Q: What does HSE06 give for the inner-shell 2p3/2 electrons of Zn atoms in IrO6Sr3Zn [C2/c, no. 15]?
A: The EB measured from E_VBM is 1018.00 eV.

Task: estimate the r2SCAN result for the O 1s core level of GdScO3 [Pnma] (reference: IrO2, in space group 136).
Answer: EB measured from E_VBM 527.42 eV, BE shift -2.58 eV, core-level shift excluding final-state screening -4.02 eV and final-state relaxation component of ΔBE 1.44 eV

Q: What does r2SCAN give for the N 1s core level of Ga7BN8 [Cm] (reference: TiN, in space group 225)?
A: The EB measured from E_VBM is 395.80 eV, the BE shift is -1.37 eV, the core-level shift excluding final-state screening is -2.31 eV and the final-state relaxation component of ΔBE is 0.94 eV.

Q: What does r2SCAN give for the Zn 2p core level of Zn2SiO4 [I-42d] (reference: zinc, in space group 194)?
A: The EB measured from E_VBM is 1019.75 eV, the BE shift is -2.05 eV, the core-level shift excluding final-state screening is -4.51 eV and the final-state relaxation component of ΔBE is 2.46 eV.